Ta₂NbSe₆H₃ (Cm, monoclinic)
functional: PET-MAD-S 1.6+D3(BJ) (machine-learned potential)
Voigt–Reuss–Hill shear modulus: 30.11 GPa
Young's modulus (Voigt–Reuss–Hill average): 75.50 GPa
highest phonon frequency at q = 0 for the cell used in the calculation: 1342 1/cm
alloy formation enthalpy from the R3m parent compounds TaSe₂H and NbSe₂H: 1.852 meV/atom
Poisson's ratio (Voigt–Reuss–Hill average): 0.254

Cs₂PdH₂ (I4/mmm, tetragonal)
functional: r2SCAN
Voigt–Reuss–Hill shear modulus: 4.82 GPa
Young's modulus (Voigt–Reuss–Hill average): 12.97 GPa
elastic stiffness coefficient c11: 25.23 GPa
elastic stiffness coefficient c12: 12.01 GPa
elastic stiffness coefficient c13: 5.04 GPa
elastic stiffness coefficient c33: 31.27 GPa